According to r2SCAN + Landauer transport, Cl at the Σ9 (114)[1-10] symmetric tilt grain boundary in bcc Mo (interstitial, 1.19 solute atoms per nm²) (remark: this method missed its lab check on pure metals' clean boundaries) has an impurity-induced excess boundary resistance (resistance × area) of 0.119 fΩ m², a specific resistance of 1.01 fΩ m², a ⟨R⟩, average electron reflection probability of 55.4 % and a Landauer–Büttiker conductance per unit area of 0.5485 ×10¹⁵ S/m².
At the LAK + Landauer transport level, Ta at a (11-21)[1-100] STGB in hcp Ru (substituting for Ru, 4.77 solute atoms per nm²) (remark: the same calculation in r2SCAN missed its lab check on pure metals' clean boundaries; may not be converged) shows an impurity-induced excess boundary resistance (resistance × area) of 0.231 fΩ m², a specific resistance of 0.628 fΩ m², a ⟨R⟩, average electron reflection probability of 49.7 % and a Landauer–Büttiker conductance per unit area of 0.7913 ×10¹⁵ S/m².
At the r2SCAN + Landauer transport level, interstitial C at the asymmetric 52.2° grain boundary (3 -4 0)/(2 -11 10) (Σ75) in fcc Cu (site ranked 10 of 70 from the most stable by a learned potential, 1.04 solute atoms per nm²) (remark: this method missed its lab check on pure metals' clean boundaries) shows an impurity-induced excess boundary resistance (resistance × area) of 0.056 fΩ m², a specific resistance of 0.251 fΩ m², a ⟨R⟩, average electron reflection probability of 22.7 % and a Landauer–Büttiker conductance per unit area of 0.9028 ×10¹⁵ S/m².
At the PBEsol + Landauer transport level, interstitial O at the Σ5 (210)[001] symmetric tilt grain boundary in CsCl-type NiAl (1.36 solute atoms per nm²) (remark: the same calculation in r2SCAN missed its lab check on pure metals' clean boundaries; may not be converged) shows an impurity-induced excess boundary resistance (resistance × area) of 0.068 fΩ m², a specific resistance of 0.851 fΩ m², a ⟨R⟩, average electron reflection probability of 46.5 % and a Landauer–Büttiker conductance per unit area of 0.5469 ×10¹⁵ S/m².
At the r2SCAN + Landauer transport level, Co substituting for Ru at the Σ3 (112)[1-10] symmetric tilt grain boundary in CsCl-type RuAl (1.15 solute atoms per nm²) (remark: this method missed its lab check on pure metals' clean boundaries; the functionals differ widely on the added resistance; what a magnetic solute adds depends strongly on the functional; the functionals differ on the solute's moment; may not be converged) shows an impurity-induced excess boundary resistance (resistance × area) of 0.151 fΩ m², a specific resistance of 0.807 fΩ m², a ⟨R⟩, average electron reflection probability of 52.4 % and a Landauer–Büttiker conductance per unit area of 0.6493 ×10¹⁵ S/m².
According to r2SCAN + Landauer transport, S solute at the fcc Rh Σ3 (112)[1-10] STGB (interstitial, 2.83 solute atoms per nm²) (remark: this method missed its lab check on pure metals' clean boundaries; the functionals differ widely on the added resistance; may not be converged) has an impurity-induced excess boundary resistance (resistance × area) of 0 fΩ m², a specific resistance of 0.367 fΩ m², a ⟨R⟩, average electron reflection probability of 45.9 % and a Landauer–Büttiker conductance per unit area of 1.250 ×10¹⁵ S/m².
According to r2SCAN + Landauer transport, hydrogen impurity at the Σ5 (210)[001] symmetric tilt boundary in fcc iridium (interstitial, 3.03 solute atoms per nm²) (remark: this method missed its lab check on pure metals' clean boundaries) has an impurity-induced excess boundary resistance (resistance × area) of -0.015 fΩ m², a specific resistance of 0.443 fΩ m², a ⟨R⟩, average electron reflection probability of 47.6 % and a Landauer–Büttiker conductance per unit area of 1.075 ×10¹⁵ S/m².